First-principles data

[DFT (PBEsol)] Q³ α-cristobalite SiO₂(101) surface (4.9 SiOH nm⁻²), band of the bend of OH bonded to Hf (one mode per cell) at the reacting site after the step O-Hf(OMe)3* + H2O → O-Hf(OH)(OMe)2* + MeOH (earlier: Hf(OMe)4 monomer binds at O-H and loses OMe as MeOH), 1.6 nm² per periodic cell (remark: such values missed their lab check in r2SCAN+rVV10; the product may have lower forms; less sure, as it couples to atoms that were held): ω_harm = 741 cm-1